With PBE, we obtain for the V_{Hf} (q = 0) defect in HfNbCN (R3m) (28 atoms per supercell, pure elements as reference) a defect formation energy of 3.82 eV.
Calculations on SrFe₂As₂(101) (I4/mmm) (t_film = 3.7 Å) with PBEsol (remark: doubtful) yield a mean distance to the nearest neighbour of 2.435 Å, a distance between the film's outermost nuclei of 3.400 Å and a shortest distance between two atoms of 2.250 Å.
Calculations on the Ga_{Al} defect (14-fold site) in ZrMn₄Al₈ (I4/mmm) (with 12.5% gallium) with r²SCAN yield a density of states within about 0.4 eV of the Fermi level of 0.551 states/eV per atom.
With MACE-MPA-0 (machine-learned potential), we obtain for tetragonal WSi₂(110) (t_film = 9.1 Å) a surface energy of 2.01 J/m².